Simulation summary

Compound & Symmetry & Case & Theory & Remark & Result \\
\hline
Sr$_{3}$Au$_{2}$Ge$_{2}$ & C2/m & - & PBEsol & - & electronic DOS in a window of about ±0.2 eV centered on the Fermi energy 0.482 states/eV per atom \\
Pd$_{2}$Ni$_{2}$Zn$_{3}$ & R-3m & - & HSE06 & - & electronic DOS in a window of about ±0.2 eV centered on the Fermi energy 0.322 states/eV per atom \\
Y3Cu & P4/mmm & - & SOGGA & - & electronic DOS in a window of about ±0.2 eV centered on the Fermi energy 1.402 states/eV per atom; mean Fermi velocity ⟨v$_{F}$⟩ 2.331 10⁵ m/s \\
Sc$_{4}$ZrN$_{4}$ & I4/m & - & BEEF-vdW & - & electronic DOS in a window of about ±0.2 eV centered on the Fermi energy 0.326 states/eV per atom \\
(1 0 0) RuZn$_{3}$ surface & I4/mmm & slab thickness = 9.3 Å & BEEF-vdW & - & electronic DOS in a window of about ±0.2 eV centered on the Fermi energy 0.688 states/eV per atom \\
(1 1 1) fcc NpH$_{2}$ surface & - & slab thickness = 5.9 Å & PBEsol+SOC & not the ground state; doubtful: differences from other cells or methods may come from unequal k-meshes, smearings or other settings & electronic DOS in a window of about ±0.2 eV centered on the Fermi energy 1.458 states/eV per atom; largest local spin magnetic moment μ$_{spin}$ 3.514 Bohr magnetons; largest absolute orbital contribution to an atom's magnetic moment 2.898 Bohr magnetons \\
MgScZr$_{2}$ & - & (110) film, approx. thickness 9 Å, Zn instead of the outermost Mg & HSE06 & - & electronic DOS in a window of about ±0.2 eV centered on the Fermi energy 0.936 states/eV per atom \\
(11-20) Hf$_{2}$ZrNbN$_{4}$ surface & R-3m & slab thickness = 4.7 Å & LDA & - & electronic DOS in a window of about ±0.2 eV centered on the Fermi energy 0.641 states/eV per atom \\